DFT results

bare (001) surface of monoclinic HfO2, Xe atom (bonded to Hf of the surface) of reacted XeF2 (split into Xe (on Hf) and 2 × F (on Hf)), at a coverage of 0.95/nm² / r²SCAN ΔSCF on r²SCAN+rVV10 geometries (remark: not checked against measurements; the surface is metastable, as it has a lower form; other products may be lower) / Xe 3d5/2 chemical shift referenced to the xenon atom bonded to 2 F in the free XeF2 molecule: -3.93 eV / Xe 3d5/2 XPS shift due to initial-state effects, relative to Xe with 2 bonded F neighbors in XeF2 vapor: -2.76 eV / final-state contribution to the Xe 3d5/2 core-level shift relative to Xe bonded to 2 F in gas-phase XeF2: -1.17 eV